Relaxed structures from a DFT study of AlH2Br adsorbed on Al-terminated D023-ZrAl3(110)

They can include metastable forms and reference structures, such as a clean host or a free molecule. Learned potentials proposed many of the starting structures, and made any amorphous part.

A slab (Al67BrH2Zr18), relaxed in rev-vdW-DF2 with the first 48 atoms held:
88
Lattice="12.1265 0 0 -0.2084 12.1247 0 0 0 25" pbc="T T F"
Al 6.063 0 6
Al 0.993 1.01 6
Al 8.05 2.021 6
Al 2.979 3.031 6
Al 10.036 4.042 6
Al 4.966 5.052 6
Al -0.104 6.062 6
Al 6.952 7.073 6
Al 1.882 8.083 6
Al 8.938 9.094 6
Al 3.869 10.104 6
Al 10.925 11.114 6
Al 3.529 0.505 7.417
Zr 10.662 1.439 7.417
Zr 5.437 2.602 7.417
Al 0.444 3.537 7.417
Al 7.502 4.546 7.417
Zr 2.508 5.481 7.417
Zr 9.41 6.644 7.417
Al 4.416 7.579 7.417
Al 11.474 8.588 7.417
Zr 6.481 9.523 7.417
Zr 1.256 10.685 7.417
Al 8.389 11.62 7.417
Al 6.063 0 8.834
Al 0.993 1.01 8.834
Al 8.05 2.021 8.834
Al 2.979 3.031 8.834
Al 10.036 4.042 8.834
Al 4.966 5.052 8.834
Al -0.104 6.062 8.834
Al 6.952 7.073 8.834
Al 1.882 8.083 8.834
Al 8.938 9.094 8.834
Al 3.869 10.104 8.834
Al 10.925 11.114 8.834
Zr 3.451 0.581 10.25
Al 10.584 1.516 10.25
Al 5.515 2.525 10.25
Zr 0.522 3.46 10.25
Zr 7.423 4.623 10.25
Al 2.43 5.558 10.25
Al 9.488 6.567 10.25
Zr 4.495 7.502 10.25
Zr 11.396 8.665 10.25
Al 6.403 9.599 10.25
Al 1.334 10.608 10.25
Zr 8.467 11.543 10.25
Al 6.066 0.004 11.584
Al 8.045 2.018 11.584
Al 10.031 4.04 11.578
Al 12.019 6.062 11.606
Al 1.883 8.086 11.605
Al 3.87 10.108 11.577
Al 1.004 1.022 11.715
Al 2.965 3.015 11.711
Al 4.982 5.067 11.711
Al 6.941 7.062 11.715
Al 8.957 9.104 11.723
Al 10.915 11.095 11.723
Zr 10.648 1.435 13.044
Zr 2.493 5.497 13.016
Zr 9.407 6.627 13.05
Zr 6.486 9.537 13.044
Zr 1.272 10.688 13.05
Zr 5.424 2.615 13.067
Al 3.46 0.579 13.424
Al 0.478 3.486 13.359
Al 7.426 4.614 13.424
Al 4.468 7.545 13.359
Al 11.465 8.597 13.432
Al 8.462 11.548 13.434
Al 6.07 0.012 14.237
Al 8.038 2.014 14.237
Al 9.999 4.015 14.222
Al 3.895 10.141 14.222
Al 11.942 5.996 14.358
Al 1.946 8.165 14.358
Al 0.993 1.034 14.537
Al 2.963 3.052 14.548
Al 4.945 5.068 14.548
Al 6.929 7.073 14.537
Al 8.971 9.087 14.542
Al 10.932 11.082 14.542
Al 2.071 5.912 15.773
H 0.31 5.924 16.044
H 2.027 7.672 16.044
Br 2.975 5.025 17.717

A slab (Al67BrH2Zr18), relaxed in rev-vdW-DF2 with the first 48 atoms held:
88
Lattice="12.1265 0 0 -0.2084 12.1247 0 0 0 25" pbc="T T F"
Al 6.063 0 6
Al 0.993 1.01 6
Al 8.05 2.021 6
Al 2.979 3.031 6
Al 10.036 4.042 6
Al 4.966 5.052 6
Al -0.104 6.062 6
Al 6.952 7.073 6
Al 1.882 8.083 6
Al 8.938 9.094 6
Al 3.869 10.104 6
Al 10.925 11.114 6
Al 3.529 0.505 7.417
Zr 10.662 1.439 7.417
Zr 5.437 2.602 7.417
Al 0.444 3.537 7.417
Al 7.502 4.546 7.417
Zr 2.508 5.481 7.417
Zr 9.41 6.644 7.417
Al 4.416 7.579 7.417
Al 11.474 8.588 7.417
Zr 6.481 9.523 7.417
Zr 1.256 10.685 7.417
Al 8.389 11.62 7.417
Al 6.063 0 8.834
Al 0.993 1.01 8.834
Al 8.05 2.021 8.834
Al 2.979 3.031 8.834
Al 10.036 4.042 8.834
Al 4.966 5.052 8.834
Al -0.104 6.062 8.834
Al 6.952 7.073 8.834
Al 1.882 8.083 8.834
Al 8.938 9.094 8.834
Al 3.869 10.104 8.834
Al 10.925 11.114 8.834
Zr 3.451 0.581 10.25
Al 10.584 1.516 10.25
Al 5.515 2.525 10.25
Zr 0.522 3.46 10.25
Zr 7.423 4.623 10.25
Al 2.43 5.558 10.25
Al 9.488 6.567 10.25
Zr 4.495 7.502 10.25
Zr 11.396 8.665 10.25
Al 6.403 9.599 10.25
Al 1.334 10.608 10.25
Zr 8.467 11.543 10.25
Al 6.062 -0.001 11.589
Al 8.053 2.024 11.587
Al 10.033 4.038 11.587
Al -0.104 6.064 11.589
Al 1.885 8.083 11.572
Al 3.868 10.102 11.572
Al 1.005 1.025 11.712
Al 2.979 3.034 11.7
Al 4.982 5.072 11.725
Al 6.932 7.056 11.725
Al 8.936 9.094 11.7
Al 10.91 11.103 11.712
Zr 5.458 2.6 13.042
Zr 9.413 6.622 13.042
Zr 1.258 10.684 13.039
Zr 10.67 1.431 13.074
Zr 2.497 5.504 13.05
Zr 6.458 9.533 13.05
Al 3.445 0.598 13.38
Al 0.502 3.501 13.416
Al 7.438 4.608 13.412
Al 4.463 7.533 13.442
Al 11.379 8.67 13.38
Al 8.426 11.562 13.416
Al 6.047 0.008 14.242
Al 8.059 2.021 14.244
Al 10.036 4.032 14.244
Al 12.014 6.078 14.242
Al 1.851 8.093 14.225
Al 3.858 10.134 14.225
Al 2.997 3.054 14.493
Al 4.979 5.068 14.544
Al 6.936 7.059 14.544
Al 8.916 9.076 14.493
Al 0.979 1.081 14.631
Al 10.854 11.127 14.631
Al 1.051 10.887 15.866
H 1.227 0.505 16.277
H 11.435 10.889 16.277
Br 2.161 9.796 17.581

A slab (Al67BrH2Zr18), relaxed in rev-vdW-DF2 with the first 48 atoms held:
88
Lattice="12.1265 0 0 -0.2084 12.1247 0 0 0 25" pbc="T T F"
Al 6.063 0 6
Al 0.993 1.01 6
Al 8.05 2.021 6
Al 2.979 3.031 6
Al 10.036 4.042 6
Al 4.966 5.052 6
Al -0.104 6.062 6
Al 6.952 7.073 6
Al 1.882 8.083 6
Al 8.938 9.094 6
Al 3.869 10.104 6
Al 10.925 11.114 6
Al 3.529 0.505 7.417
Zr 10.662 1.439 7.417
Zr 5.437 2.602 7.417
Al 0.444 3.537 7.417
Al 7.502 4.546 7.417
Zr 2.508 5.481 7.417
Zr 9.41 6.644 7.417
Al 4.416 7.579 7.417
Al 11.474 8.588 7.417
Zr 6.481 9.523 7.417
Zr 1.256 10.685 7.417
Al 8.389 11.62 7.417
Al 6.063 0 8.834
Al 0.993 1.01 8.834
Al 8.05 2.021 8.834
Al 2.979 3.031 8.834
Al 10.036 4.042 8.834
Al 4.966 5.052 8.834
Al -0.104 6.062 8.834
Al 6.952 7.073 8.834
Al 1.882 8.083 8.834
Al 8.938 9.094 8.834
Al 3.869 10.104 8.834
Al 10.925 11.114 8.834
Zr 3.451 0.581 10.25
Al 10.584 1.516 10.25
Al 5.515 2.525 10.25
Zr 0.522 3.46 10.25
Zr 7.423 4.623 10.25
Al 2.43 5.558 10.25
Al 9.488 6.567 10.25
Zr 4.495 7.502 10.25
Zr 11.396 8.665 10.25
Al 6.403 9.599 10.25
Al 1.334 10.608 10.25
Zr 8.467 11.543 10.25
Al 6.066 -0.001 11.618
Al 8.046 2.025 11.574
Al 10.038 4.048 11.585
Al 12.016 6.058 11.588
Al 1.881 8.083 11.588
Al 3.864 10.104 11.567
Al 1.015 1.028 11.723
Al 2.973 3.011 11.727
Al 4.976 5.055 11.715
Al 6.946 7.05 11.708
Al 8.954 9.108 11.716
Al 10.927 11.116 11.694
Zr 10.661 1.462 13.039
Zr 2.488 5.481 13.044
Zr 6.453 9.516 12.995
Zr 5.458 2.585 13.064
Zr 9.399 6.66 13.09
Zr 1.268 10.675 13.056
Al 8.441 11.563 13.315
Al 0.512 3.474 13.42
Al 7.437 4.61 13.417
Al 4.47 7.491 13.357
Al 3.5 0.538 13.465
Al 11.409 8.665 13.452
Al 8.075 2.05 14.219
Al 10.043 4.061 14.239
Al -0.105 6.066 14.246
Al 1.889 8.072 14.242
Al 3.871 10.053 14.216
Al 6.122 0.022 14.389
Al 1.01 1.024 14.546
Al 2.978 3.014 14.546
Al 4.963 5.055 14.529
Al 6.933 7.073 14.52
Al 10.923 11.15 14.486
Al 8.912 9.113 14.669
Al 6.605 9.936 15.779
H 6.373 11.667 16.057
H 8.335 9.69 16.24
Br 5.427 8.975 17.531

A slab (Al67BrH2Zr18), relaxed in rev-vdW-DF2 with the first 48 atoms held:
88
Lattice="12.1265 0 0 -0.2084 12.1247 0 0 0 25" pbc="T T F"
Al 6.063 0 6
Al 0.993 1.01 6
Al 8.05 2.021 6
Al 2.979 3.031 6
Al 10.036 4.042 6
Al 4.966 5.052 6
Al -0.104 6.062 6
Al 6.952 7.073 6
Al 1.882 8.083 6
Al 8.938 9.094 6
Al 3.869 10.104 6
Al 10.925 11.114 6
Al 3.529 0.505 7.417
Zr 10.662 1.439 7.417
Zr 5.437 2.602 7.417
Al 0.444 3.537 7.417
Al 7.502 4.546 7.417
Zr 2.508 5.481 7.417
Zr 9.41 6.644 7.417
Al 4.416 7.579 7.417
Al 11.474 8.588 7.417
Zr 6.481 9.523 7.417
Zr 1.256 10.685 7.417
Al 8.389 11.62 7.417
Al 6.063 0 8.834
Al 0.993 1.01 8.834
Al 8.05 2.021 8.834
Al 2.979 3.031 8.834
Al 10.036 4.042 8.834
Al 4.966 5.052 8.834
Al -0.104 6.062 8.834
Al 6.952 7.073 8.834
Al 1.882 8.083 8.834
Al 8.938 9.094 8.834
Al 3.869 10.104 8.834
Al 10.925 11.114 8.834
Zr 3.451 0.581 10.25
Al 10.584 1.516 10.25
Al 5.515 2.525 10.25
Zr 0.522 3.46 10.25
Zr 7.423 4.623 10.25
Al 2.43 5.558 10.25
Al 9.488 6.567 10.25
Zr 4.495 7.502 10.25
Zr 11.396 8.665 10.25
Al 6.403 9.599 10.25
Al 1.334 10.608 10.25
Zr 8.467 11.543 10.25
Al 8.049 2.024 11.617
Al 10.04 4.038 11.574
Al -0.097 6.065 11.585
Al 1.878 8.076 11.588
Al 3.868 10.102 11.588
Al 5.855 12.12 11.567
Al 0.996 1.021 11.715
Al 2.957 3.024 11.708
Al 4.98 5.068 11.716
Al 6.953 7.075 11.694
Al 8.956 9.115 11.723
Al 10.905 11.107 11.727
Zr 5.431 2.574 12.995
Zr 9.433 6.643 13.039
Zr 1.256 10.665 13.044
Zr 10.645 1.46 13.064
Zr 2.524 5.47 13.09
Zr 6.471 9.534 13.056
Al 7.444 4.597 13.315
Al 3.44 0.556 13.357
Al 0.509 3.473 13.416
Al 11.41 8.654 13.42
Al 4.495 7.514 13.452
Al 8.424 11.591 13.464
Al 6.013 0.001 14.214
Al 10.065 4.067 14.219
Al -0.085 6.069 14.239
Al 1.886 8.083 14.247
Al 3.857 10.111 14.242
Al 8.071 2.08 14.389
Al 0.996 1.008 14.529
Al 2.981 3.011 14.52
Al 6.988 7.071 14.487
Al 8.952 9.111 14.546
Al 10.909 11.112 14.546
Al 4.986 5.025 14.669
Al 5.849 2.734 15.778
H 7.585 2.535 16.056
H 5.576 4.458 16.24
Br 4.917 1.533 17.531

A slab (Al67BrH2Zr18), relaxed in rev-vdW-DF2 with the first 48 atoms held:
88
Lattice="12.1265 0 0 -0.2084 12.1247 0 0 0 25" pbc="T T F"
Al 6.063 0 6
Al 0.993 1.01 6
Al 8.05 2.021 6
Al 2.979 3.031 6
Al 10.036 4.042 6
Al 4.966 5.052 6
Al -0.104 6.062 6
Al 6.952 7.073 6
Al 1.882 8.083 6
Al 8.938 9.094 6
Al 3.869 10.104 6
Al 10.925 11.114 6
Al 3.529 0.505 7.417
Zr 10.662 1.439 7.417
Zr 5.437 2.602 7.417
Al 0.444 3.537 7.417
Al 7.502 4.546 7.417
Zr 2.508 5.481 7.417
Zr 9.41 6.644 7.417
Al 4.416 7.579 7.417
Al 11.474 8.588 7.417
Zr 6.481 9.523 7.417
Zr 1.256 10.685 7.417
Al 8.389 11.62 7.417
Al 6.063 0 8.834
Al 0.993 1.01 8.834
Al 8.05 2.021 8.834
Al 2.979 3.031 8.834
Al 10.036 4.042 8.834
Al 4.966 5.052 8.834
Al -0.104 6.062 8.834
Al 6.952 7.073 8.834
Al 1.882 8.083 8.834
Al 8.938 9.094 8.834
Al 3.869 10.104 8.834
Al 10.925 11.114 8.834
Zr 3.451 0.581 10.25
Al 10.584 1.516 10.25
Al 5.515 2.525 10.25
Zr 0.522 3.46 10.25
Zr 7.423 4.623 10.25
Al 2.43 5.558 10.25
Al 9.488 6.567 10.25
Zr 4.495 7.502 10.25
Zr 11.396 8.665 10.25
Al 6.403 9.599 10.25
Al 1.334 10.608 10.25
Zr 8.467 11.543 10.25
Al 6.065 0.004 11.586
Al 8.048 2.018 11.587
Al 10.039 4.042 11.588
Al -0.102 6.066 11.571
Al 1.879 8.078 11.577
Al 3.868 10.098 11.589
Al 0.991 1.003 11.691
Al 2.965 3.018 11.713
Al 4.977 5.064 11.708
Al 6.956 7.075 11.689
Al 8.958 9.111 11.724
Al 10.906 11.094 11.722
Zr 10.641 1.442 13.041
Zr 9.434 6.631 13.05
Zr 6.475 9.546 13.04
Zr 1.265 10.66 13.046
Zr 5.434 2.607 13.065
Zr 2.505 5.481 13.067
Al 3.472 0.537 13.397
Al 0.526 3.44 13.378
Al 7.432 4.621 13.44
Al 4.509 7.498 13.371
Al 11.424 8.637 13.434
Al 8.449 11.562 13.408
Al 6.063 0.01 14.244
Al 8.037 2.028 14.24
Al 10.036 4.032 14.236
Al 12.016 6.038 14.216
Al 1.915 8.078 14.222
Al 3.877 10.088 14.242
Al 0.973 0.977 14.475
Al 6.978 7.11 14.47
Al 8.953 9.112 14.541
Al 10.908 11.098 14.541
Al 3.017 2.946 14.617
Al 4.978 5.036 14.609
Al 2.377 5.143 15.948
H 2.626 3.365 16.238
H 1.306 5.498 17.081
Br 4.622 5.556 17.078
